DFT results

- F-covered α-cristobalite SiO$_2$(101), 4.9 F per nm², etch step (*O)3SiF + CF3(g) → (*O)2SiF• + *OCF3 (CF3• breaking the Si-O back bond, from the O side), 1.63 nm² cell: RPBE//r2SCAN+rVV10 (remark: r2SCAN+rVV10 missed its lab check on barriers; other bonds change too; semilocal DFT tends to lower or remove radicals' barriers) barrier height for the reverse reaction 2.02 eV